First-principles data

We ran PBE on tetragonal In2NAs [P-4m2, tetragonal] and found that its incompressibility is 73 GPa.